1. h-boron nitride (P6_3/mmc, #194), B–B complex (B_N–B_N), at the measured lattice, charge -2, atom: B with 4 B at 1.58 to 1.90 Å, part of the defect: PBEsol ΔSCF on r2SCAN geometries (remark: such values missed their lab check, which had only other elements) change in boron 1s binding energy from its perfect-crystal value -6.44 eV
2. wurtzite beryllium oxide (P6_3mc, #186), B–B complex (B_Be–B_Be), charge 0, atom: B with 3 O at 1.51 to 1.69 Å and 1 B at 1.73 Å, part of the defect: HSE06 ΔSCF on r2SCAN geometries (remark: such values missed their lab check, which had only other elements) B 1s XPS chemical shift vs. B on the Be site (q = +1) -2.83 eV
3. pristine monoclinic HfO2(001), B atom (bonded to 4 H and B; 1.5 Å above the adsorbate-free surface's top heavy atom) of intact adsorbed B2H6, at a coverage of 0.95/nm²: r2SCAN ΔSCF on r2SCAN+rVV10 geometries (remark: not checked against measurements; the surface is metastable, as it has a lower form; at best metastable, as a reacted form is lower; a bond of the surface opens) B 1s binding energy shift relative to B bonded to 4 H and B in gas-phase B2H6 -0.01 eV, ΔBE_initial-state(B 1s) vs. B bonded to 4 H and B in B2H6(g) 1.75 eV, B 1s final-state shift vs. B with 4 H and one B as nearest neighbors in B2H6 vapor -1.76 eV
4. aluminum nitride, B–Hf complex (B_Al–Hf_Al), charge -1, atom: B with 3 N at 1.66 to 1.67 Å, 1 Al at 2.32 Å and 1 Hf at 2.35 Å, part of the defect: r2SCAN ΔSCF (remark: such values missed their lab check, which had only other elements; the ground state's spin is unsure) B 1s XPS chemical shift vs. B on the Al site (q = 0) -2.80 eV, initial-state B 1s binding-energy shift with respect to the B_Al defect with charge 0 -2.31 eV, final-state contribution to the B 1s core-level shift relative to B on the Al site in charge state 0 -0.49 eV